First-principles data

| Crystal | Space group | Case | Functional | Remark | Result | measured |
|---|---|---|---|---|---|---|
| iron lead germanide FePbGe | Pbcm | - | MS-PBEl | doubtful: it includes the strain energy of another functional's geometry | energy relative to the Ima2 order -67.86 meV/atom | - |
| Mo2WPt6Cu3 | Cmmm | +2% biaxial strain in the (001) plane | HISS | - | density of states within about 0.4 eV of the Fermi level 0.352 states/eV per atom | - |
| magnesium zinc selenide Mg3Zn4Se7 | R3m | - | r2SCAN | - | lattice constant a 4.083 Å; lattice constant c 70.38 Å; density 4.350 g/cm³; mean distance to the nearest neighbour 2.485 Å | - |
| hafnium zirconium titanium selenide HfZrTiSe6 | P312 | - | r2SCAN+D3(BJ) | - | volume 24.2 Å³ per atom | - |
| ordered Cd0.25Hg0.25Zn0.5S | I-42m | - | MACE-MPA-0 (machine-learned potential) | - | volume 23.2 Å³ per atom | - |
| ordered PbSe0.75Te0.25 | Cm | - | PBEsol | doubtful: the cells may differ in a second way, such as a distortion that only some of them made, so their differences needn't come from the stated change | lattice constant a 8.771 Å; lattice constant b 12.37 Å; lattice constant c 6.208 Å; density 8.311 g/cm³; mean distance to the nearest neighbour 3.020 Å | - |
| BaIr | Cmcm | - | BLYP | doubtful: it includes the strain energy of another functional's geometry | energy relative to the R-3m structure -37.56 meV/atom | - |
| lanthanum copper tin selenide La3CuSnSe7 | P6_3 | - | r2SCAN | - | lattice constant a 10.77 Å; lattice constant c 6.368 Å; density 5.982 g/cm³; mean distance to the nearest neighbour 2.585 Å | a = 10.721, c = 6.277 Å (hexagonal), density = 6.1208 g/cm³ (hexagonal, calculated from X-ray cell) |
| WVS4 | Cmm2 | - | rev-vdW-DF2 | - | energy of formation -0.99 eV per atom | - |
| RuRhCo | Pmm2 | - | LDA | - | net moment 0.50 μB per atom | - |
| cobalt nickel germanide CoNi2Ge | P4/mmm | - | WC | - | net moment 0.25 μB per atom | - |
| Hf3Fe2Ni | I4/mmm | I4/mmm order with 56% unlike pairs | HSE06 | - | computed band gap 0.00 eV | - |
| HfZr2S2Te4 | Cm | -1.2% biaxial strain in the (001) plane | r2SCAN+D3(BJ) | - | volume 28.0 Å³ per atom | - |
| Hf3MnSc3SeTe | P-6 | spins alternating (10-10) planes | PBEsol | - | density of states within about 0.4 eV of the Fermi level 0.874 states/eV per atom; largest spin moment on one atom 0.000 μB; energy relative to the ferromagnetic start -31.64 meV per Mn atom | - |
| BiGeScTe2Y3 | Pm | - | MS-PBEl | doubtful: it includes the strain energy of another functional's geometry | energy of formation -1.18 eV per atom | - |
| iodotrifluoromethane | Cmc2_1 | +1.5% biaxial strain in the (010) plane | SevenNet-0+D3(BJ) (machine-learned potential) | - | volume 20.3 Å³ per atom | - |
| beryllium selenide BeSe2 | Pnnm | at 4 GPa | HSE06 | - | longest distance from Se to its first shell of neighbours 2.418 Å; change in volume -4.605 % | - |
| ordered Mg0.5Zn1.5PbTe3 | P3m1 | - | HSE06 | - | density 5.545 g/cm³; mean distance to the nearest neighbour 2.759 Å; lattice constant a 4.434 Å; lattice constant c 24.63 Å; mean distance from the Pb site to its 4 nearest neighbours 3.147 Å | - |
| Mg3YTe4 | Cmmm | +3% biaxial strain in the (001) plane, other dimensions held | r2SCAN | - | reflectance at 589 nm 19.52 %; refractive index at 589 nm 2.564; extinction coefficient at 589 nm 0.202; refractive index at 193 nm 1.302; extinction coefficient at 193 nm 2.238 | - |
| ordered Cd0.2Zn0.8Se0.6Te0.4 | Cm | +0.8% biaxial strain in the (001) plane | r2SCAN | - | mean electron mass 0.11 electron masses | - |
| CoPd2 | Immm | - | PBEsol | - | magnetocrystalline anisotropy (positive for an easy axis) 0.011 meV/atom; magnetocrystalline anisotropy per volume (positive for an easy axis) 0.133 MJ/m³; orbital moment of the most magnetic element 0.097 μB; Poisson's ratio (Hill average) 0.320; longitudinal speed of sound in a polycrystal 5.353 km/s; transverse speed of sound in a polycrystal 2.752 km/s | - |
| zirconium germanide Zr5Ge3 | P6_3/mcm | - | r2SCAN | - | lattice constant a 8.078 Å; lattice constant c 5.619 Å; density 7.050 g/cm³; mean distance to the nearest neighbour 2.769 Å; shortest distance from Zr to its first shell of neighbours 2.756 Å; longest distance from Zr to its first shell of neighbours 3.562 Å | a = 7.99, c = 5.59 Å (D8_8), density = 7.29 g/cm³ (Mn5Si3 type, x-ray density) |
| AlB2-type tantalum diboride | - | +3.6% uniaxial strain along [11-20], other dimensions held | LDA | - | density of states within about 0.2 eV of the Fermi level 0.346 states/eV per atom; mean Fermi velocity 8.366 10⁵ m/s | - |
| InAl4P4N | Imm2 | - | r2SCAN | doubtful | hole mass (harmonic mean over directions) 0.424 m_e | - |
| ordered Hg0.25Zn0.75S0.25Te0.75 | R3m | +0.75% biaxial strain in the (0001) plane | MS-B86bl | - | energy relative to the unstrained cell 0.092 meV/atom; mean in-plane stress, positive in tension 0.557 GPa | - |
| BaRh2B2 | I4/mmm | - | MS-PBEl | - | density of states within about 0.2 eV of the Fermi level 0.236 states/eV per atom | - |
| KInCl3 | R-3 | - | SevenNet-l3i5 (machine-learned potential) | - | lowest optical phonon at the zone centre (negative if imaginary) 45.21 cm⁻¹ | - |
| calcium silver chloride CaAgCl6 | R-3m | on the lattice of BaAgCl6 | r2SCAN | - | density of states within about 0.2 eV of the Fermi level 0.271 states/eV per atom | - |
| barium gold fluoride BaAu2F12 | P-4m2 | - | r2SCAN+D3(BJ) | - | computed smallest direct gap 2.197 eV | - |
| S7Sn3TeZr | Pm | - | r2SCAN+D3(BJ) | - | lattice constant a 8.920 Å; lattice constant b 3.669 Å; lattice constant c 8.981 Å; density 4.523 g/cm³; mean distance to the nearest neighbour 2.580 Å; β of the conventional cell 93.18 ° | - |
| MgGeIn2Ga2O8 | Cm | - | HSE06 | - | computed band gap 2.25 eV | - |
| PbCdSe2 | P63mc | -4.5% uniaxial strain along [11-20] | HSE06 | - | computed band gap 1.37 eV | - |